First-principles data

| Formula | Space group | Method | Result |
|---|---|---|---|
| lithium aluminum sulfide (Li5AlS4) | I-42m | DFT (PBE) | density ρ 1.81 g/cc; cohesion energy 3.63 eV atom⁻¹ |
| sodium copper vanadium oxide (NaCuV2O6) | C2/c | r2SCAN meta-GGA | density ρ 3.80 g/cc; energy relative to the most stable decomposition products 2 meV/atom; cohesion energy 5.34 eV atom⁻¹ |